Simulation summary

Within r2SCAN shifted to the HSE06 gap + SOC, Rb<sub>2</sub>HfIBr<sub>5</sub> (space group I4mm, #107) is found to have a refractive index at long wavelengths of 1.91, an electronic permittivity of 3.64, a refractive index at 589 nm of 1.98, a birefringence at long wavelengths of 0.026, a birefringence at 589 nm of 0.036 and a Abbe number of 17.
Cs<sub>2</sub>MgU<sub>2</sub>Se<sub>6</sub> (space group C2/m, #12) was studied in r2SCAN+rVV10, where its mean Bader basin volume (Cs) equals 38.4 Å³, its mean Bader basin volume (Mg) equals 6.5 Å³, its mean Bader basin volume (U) equals 20.7 Å³ and its mean Bader basin volume (Se) equals 38.0 Å³.
K2EuF6 (space group Immm) was studied in r²SCAN, where its magnetisation equals 0.39 T.
Within r²SCAN, Li<sub>3</sub>TbHo<sub>2</sub>Se<sub>6</sub> (space group C2/m, #12) is found to have an electron density of states mass of 1.2 m_e, an effective density of conduction states at 300 K of 3.1e+19 per cm³, a distance to the next conduction band of 0.57 eV, a hole mass of 0.77 m_e, a hole density of states mass of 2.1 m_e and an effective density of valence states at 300 K of 7.9e+19 per cm³.
Within r²SCAN, Nb5ZnSn3 (space group P63/mcm) is found to have a plasma frequency of 2.63 eV, a rms Fermi velocity of 2.77 ×10⁵ m/s, a resistivity times mean free path of 22.8 ×10⁻¹⁶ Ω m², a lowest plasma frequency of 2.54 eV, a highest plasma frequency of 2.67 eV and a resistivity times mean free path along best axis of 22.2 ×10⁻¹⁶ Ω m².
Within r²SCAN, BaSrCa2Rh (space group P4/mmm) is found to have a colour CIELAB (L*) of 74, a colour CIELAB (a*) of 1, a colour CIELAB (b*) of -5 and a colour CIELAB (C*) of 5.
Within r2SCAN+rVV10, C<sub>17</sub>H<sub>13</sub>ClO<sub>2</sub> (space group P2<sub>1</sub>, #4) is found to have a field gradient Vzz (Cl) of 34.1 ×10²¹ V/m², a field gradient's asymmetry (Cl) of 0.09, a quadrupole coupling size (Cl) of 67.5 MHz and a highest NQR line (Cl) of 33.8 MHz.
Within r²SCAN, Sc<sub>4</sub>NiPd<sub>3</sub> (space group P4/mmm, #123) is found to have a resistivity times mean free path along worst axis of 9.15 ×10⁻¹⁶ Ω m².